First-principles data

| formula | space group | system | theory | remark | result |
|---|---|---|---|---|---|
| tetragonal ordered In0.6Ga0.4P0.8As0.2 | I-4m2 | - | PBEsol | - | electron effective mass 0.05 m_e |
| triclinic AlAu3O6 | P-1 | - | r2SCAN | - | calculated smallest direct gap 1.357 eV |
| tetragonal Ga2SbBi | P-4m2 | - | LC-ωPBE | - | volume 28 Å³/atom |
| C4H4S2 | P21 | - | HLE17 | doubtful | hole mass (harmonic mean over directions) 5.826 m_e |
| hexagonal Ru9Pt | P-6m2 | - | GFN1-xTB (tight binding) | - | volume 15 Å³/atom |
| cubic NbCoCu4 | F-43m | - | r2SCAN+rVV10 | - | volume 12 Å³/atom |
| orthorhombic UFeS3 | Cmcm | [001] axis strained uniaxially by +1.6% | r2SCAN | doubtful: it relaxed to a cell whose proportions differ from the given one's by over 8% | density of states within about 0.2 eV of the Fermi level 0.174 states/eV per atom; spin polarisation near the Fermi level 40.73 %; largest spin moment on one atom 3.438 μB; energy relative to the unstrained cell 0.283 meV/atom; uniaxial stress, positive in tension 1.691 GPa |
| tetragonal Hf4CuAl | P4/mmm | - | PET-OMat-S (machine-learned potential) | - | volume 19 Å³/atom |
| monoclinic AuRhS2 | P2/c | - | PBEsol | - | mean distance from the Rh site to its 6 nearest neighbours 2.353 Å |
| Y2Sc2InN5 | C2/m | - | HSE06 | - | median energy of the optical transitions 6.386 eV |
| triclinic SbAs7O12 | P1 | - | HSE06+D3(BJ) | doubtful: it includes the strain energy of another functional's geometry | formation energy -1.2 eV/atom |
| orthorhombic Bi2WO6 | Aea2 | (001) biaxial strain, ε = -4.5% | HSE06 | - | calculated band gap 3.2 eV |